Within ωB97X-D3(BJ), gaseous MoCl5(thf) (name: pentachloro(tetrahydrofuran)molybdenum) is found to have a Hirshfeld charge on Mo of 0.66 e, a minimum Hirshfeld atomic charge q(Cl) of -0.21 e, a maximum Cl partial atomic charge (Hirshfeld) of -0.13 e, a net Hirshfeld charge of the tetrahydrofuran ligand of 0.22 e, a Hirshfeld N_α − N_β for the Mo atom of 0.78 and a minimum Hirshfeld spin population on any Cl atom of -0.01.